| compound | symmetry | functional | B_0 [GPa] |
|---|---|---|---|
| tungsten iron carbide WFeC | Pnma | DFT-r2SCAN | 294 |